compound, system, theory, remark, quadrupole coupling C_Q of ¹¹⁵In [MHz]
InGaZnO4 (amorphous), "In atom (bonded to 5 O; 2.87 Å from the defect) at an O vacancy (charge 0; the missing O was bonded to 1 In, 1 Ga and 1 Zn; nearest metals Zn at 1.7 Å, Ga at 1.7 Å, In at 2.5 Å, Ga at 2.6 Å and In at 2.9 Å)", HSE06 on r2SCAN geometries, "such values missed their lab check, which had only other elements; a learned potential made the glass; includes a lasting rearrangement of the glass", -255